Computed values

Calculations on ZnCdS2 (P-4m2) with WC (remark: doubtful: it includes the strain energy of another functional's geometry) yield an energy relative to the composition-weighted average of ZnS and CdS in their F$\bar{4}$3m forms of 15.80 meV per atom. With LDA, we obtain for rhombohedral Zr$_{2}$VCr (R$\bar{3}$m) (remark: doubtful: it includes the strain energy of another functional's geometry) an E$_{form}$ of 0.26 eV per atom. Calculations on epsilon1-copper germanide (biaxial ε$_{∥}$ = -1.5%, (001) plane) with HSE06 yield a density of states within about 0.2 eV of the Fermi energy of 0.220 states/eV per atom, an energy difference ΔE with respect to the unstrained lattice of 3.352 meV per atom and an average in-plane stress (tensile positive) of -2.852 GPa. With r2SCAN, we obtain for monoclinic Na$_{4}$SiCN$_{4}$ (C2/m) a static relative permittivity of 8.1.